DFT results

monoclinic NiCsO2 (space group C2/m)
functional: r2SCAN+U
field gradient Vzz (Cs): 7.37 ×10²¹ V/m²
field gradient's asymmetry (Cs): 0.29
quadrupole coupling size (Cs): 0.612 MHz
highest NQR line (Cs): 0.130 MHz
field gradient Vzz (Ni): -11.7 ×10²¹ V/m²
field gradient's asymmetry (Ni): 0.53

monoclinic C10H12Br4CuN2 (space group C2/c)
functional: r2SCAN+rVV10
site moments (Cu): 0.51 μB